Within r2SCAN on HSE06 geometries, niobium on the hafnium site complexed with fluorine on the oxygen site in monoclinic HfO2 [P21/c] (charge +1, spin 1/2, on the O site with 3 Hf at a mean 2.08 Å, about C1 symmetry, nucleus: Hf with 7 O at 2.04 to 2.25 Å, 3.37 Å from the atom with the most spin) is found to have a Voronoi atomic spin population ρ of 0.003 electrons.